Computed values

- D0a MoNi₃: PBEsol (remark: doubtful: it includes the strain energy of another functional's geometry) energy of formation -0.10 eV/atom
- Ga1 Se1 Te1 Tl1, ultrathin sheet: PBE+D3 (remark: doubtful: it includes the strain energy of another functional's geometry) energy of formation -0.17 eV/atom
- Cl2 I2 K1 Li2 Na1 in R3m, SL with (m, n) = (2, 2): PBE energy of formation -1.57 eV/atom
- A15 Zr₃Hg: PBEsol energy of formation -0.27 eV/atom
- Ge1 Ir1 Ni2 Pt1 Si3 in Pm, SL with (m, n) = (2, 2): PBE (remark: doubtful: it includes the strain energy of another functional's geometry) energy of formation -0.52 eV/atom
- cubic V₃Si: PBE (remark: doubtful: it includes the strain energy of another functional's geometry) energy of formation -0.46 eV/atom; vs observed: formation enthalpy = -150.7 kJ/mol (cubic)
- C3 Si1 in P4̄m2: PBEsol+D3 energy of formation 0.42 eV/atom
- Ni3 S1 Se1 in R3, SL with (m, n) = (1, 1): LDA energy of formation -0.44 eV/atom
- ordered HgS₀.₅Se₀.₅ in P3m1: PBEsol (remark: doubtful) energy of formation -0.18 eV/atom
- Al1 As2 Ga2 In1 Sb2 in Pm, SL with (m, n) = (1, 1): PBE (remark: doubtful: it includes the strain energy of another functional's geometry) energy of formation -0.23 eV/atom
- Br1 Cl1 Cs1 I1 Sn1 in Pmmm, SL with (m, n) = (1, 1): PBE (remark: doubtful: it includes the strain energy of another functional's geometry) energy of formation -1.24 eV/atom
- As4 Cd1 Mg1 Si2 in I4̄: MACE-MPA-0 (machine-learned potential) energy of formation -0.22 eV/atom
- Cd3 Hg1 Se2 Te2 in P3m1: r2SCAN (remark: doubtful: it includes the strain energy of another functional's geometry) energy of formation -0.53 eV/atom
- K2PtSe2 in Immm: LDA energy of formation -0.93 eV/atom
- HfNbVTiSi8 in Cm, 1 + 1 superlattice: LDA (remark: doubtful: it includes the strain energy of another functional's geometry) energy of formation -0.54 eV/atom
- Cu1 Mn2 Ni1 Sb2 in P4̄m2: SevenNet-0 (machine-learned potential) energy of formation -0.06 eV/atom
- Pd1 Pt1 Se2 Te2 in P2, SL with (m, n) = (2, 2): PET-MAD-S 1.6 (machine-learned potential) energy of formation -0.38 eV/atom
- TiMo2RuCN in Pmm2, 2 + 2 superlattice: PBEsol energy of formation -0.41 eV/atom
- S2 Ta1, ultrathin sheet: rev-vdW-DF2 energy of formation -1.10 eV/atom
- Bi1 Sb1 Te3, ultrathin sheet: PBE+D3(BJ) energy of formation -0.08 eV/atom
- Cd1 Mg2 O4 Zn1 in P4̄m2, SL with (m, n) = (1, 1): PBEsol energy of formation -1.96 eV/atom
- As1 Ga3 P2 in Cm: PBEsol energy of formation -0.36 eV/atom
- O1 Se1 Tl1 Y1 in Pmm2: r2SCAN (remark: doubtful: it includes the strain energy of another functional's geometry) energy of formation -1.84 eV/atom
- ordered Si₀.₅Ge₀.₅C₃ in P4̄m2, SL with (m, n) = (1, 1): PBEsol+D3 energy of formation 0.63 eV/atom
- Mn6ZnHgCN in P4mm, 1 + 1 superlattice: PBEsol (remark: doubtful: it includes the strain energy of another functional's geometry) energy of formation -0.04 eV/atom
- Nb3CN2 in P-6m2: PBE (remark: doubtful: it includes the strain energy of another functional's geometry) energy of formation -0.87 eV/atom
- Bi1 Na2 S3 Sb1 Se1 in Pmm2, SL with (m, n) = (2, 2): PBE energy of formation -0.65 eV/atom
- Li1 S1 Sc1 Se1 in P3m1, SL with (m, n) = (4, 4): PBEsol energy of formation -1.52 eV/atom
- Hf1 N4 Ti1 Zr2 in P6̄m2, SL with (m, n) = (2, 2): PET-OMAD-S (machine-learned potential) energy of formation -1.88 eV/atom
- Au6 Mg1 Sc1 in P6̄m2, SL with (m, n) = (1, 1): PBE energy of formation -0.49 eV/atom
- Cr1 Ni3 in Pmmn: PBE (remark: not the ground state) energy of formation 0.00 eV/atom
- 2H-BaMnO3 in P63/mmc: PBE (remark: not the ground state) energy of formation -2.27 eV/atom